Simulation summary

DFT (PBEsol) predicts that the band of the bend of GeH bonded to three Si (4 modes per cell) at the reacting site before the step H* + H* → H2(g) (at neighbouring atoms of two dimers in one row (Ge-H and Ge-H)) on otherwise clean Si(001)-2×1 (2.4 nm² cell) has a harmonic wavenumber (intensity-weighted mean) of 538 cm-1.
r2SCAN+rVV10 gives the band of the O-H stretch of hydrogen-bonded OH bonded to Hf and Si (one mode per cell) at the reacting site after the step O-H* + HfCl4 → O-HfCl3* + HCl on amorphous SiO2 surface model (OH coverage = 4.1 nm⁻²) (in-plane cell area of 1.5 nm²) (remark: such values missed their lab check in r2SCAN+rVV10; one small patch, and a learned potential made the glass; the product may have lower forms) a harmonic wavenumber of 3463 cm-1 and a harmonic wavenumber with D in place of H of 2522 cm-1.